Computed values

* (Zn, Si) co-doped layered hexagonal Al0.67Sc0.33N with 4.17% Zn and 4.17% Si on the cation sites, layers held flat, zero stress, one Al28Sc16Si2Zn2N48 special quasirandom structure (SQS): DFT-r2SCAN (remark: not checked against measurements) a-axis lattice parameter 3.435 Å, lattice constant c 4.290 Å
* Ar at the coincidence interface of Mo(110) with TiN(001), one solute atom per 0.84 nm², matched at 12:10 surface cells, rotated by 26.2°, TiN strained by -1.9% and -4.1%: DFT-PBEsol (remark: the same calculation in r2SCAN missed its lab check; an idealized interface, with no sites tried inside the TiN; the fracture surfaces are metastable) free-surface minus interface segregation energy per solute atom (Rice-Wang, negative = embrittling), with the solute on the TiN fracture surface -4.83 eV
* regular Si-O bond near the interface of SiO2 on relaxed Si0.25Ge0.75(001), 0.4 Å into the Si0.25Ge0.75 from interface 1, total charge 0, reaction: Si-O + H2 → Si-H + H-O: HISS (remark: one path at one site in one model; not checked against measurements) forward activation energy 2.35 eV
* reaction Rh(EtCp)(cod)* + O* → Rh(cyclo[CCH2CH2CHCHCH2CH2CH])(EtCp)* + OH* on Rh(211) precovered with 7.9 O per nm², 1.78 nm² cell, cod: 1,5-cyclooctadiene: RPBE//rev-vdW-DF2 (remark: the layer rearranges into a higher form than its reference, and a lower one may exist; the barrier may be too high, as the path starts above the reactants' lowest state; the surface itself rearranges) activation energy relative to the separately adsorbed reactants 2.06 eV